## In6Ga2Sn (C2/m)
DFT (r2SCAN) results
width of the energy range where the principal components of Re ε differ in sign: 0.00 eV
mean imaginary dielectric constant ε₂ due to interband transitions at wavelengths of 800 to 2500 nm: 90

## Ta4WMo (P4/mmm)
DFT (r2SCAN) results
density of states at the Fermi level: 0.90 per eV per atom

## CuMnTeSe (R3m)
r2SCAN+rVV10 results
density of states at the Fermi level: 0.45 per eV per atom

## LaCu2Sn (P6_3/mmc)
DFT (r2SCAN) results
computed band-gap energy (incl. SOC): 0.00 eV